transition-state theory on rev-vdW-DF2//r²SCAN+rVV10 run on CH3-functionalized silicon (111) with a single Si-CH3 bond at each outermost atom, etch step (*Si)3Si(CH3) + HCl(g) → (*Si)2SiCl(CH3) + *SiH (HCl breaking the Si-Si back bond), simulation box with 1.15 nm² in-plane area (remark: r2SCAN+rVV10 missed its lab check on barriers) finished: log10 of the reaction rate per free site in s⁻¹ from the gas phase at 1 Torr and 25 °C = -29.8, log10 of the reaction rate per free site in s⁻¹ from the gas phase at 1 Torr and 250 °C = -16.0, log10 of the reaction rate per free site in s⁻¹ from the gas phase at 1 Torr and 600 °C = -8.5, log10 of the rate constant in s⁻¹ for passage from the adsorbed state through the TS at 25 °C = -22.9